First-principles data

crystal, symmetry, functional, remark, E_f [eV per atom]
Cd7S4Se3, R3m, r²SCAN, -, -0.8
SnSi2, I41/amd, SevenNet-0 (machine-learned potential), doubtful: it relaxed to a cell whose proportions differ from the given one's by over 8%, 0.3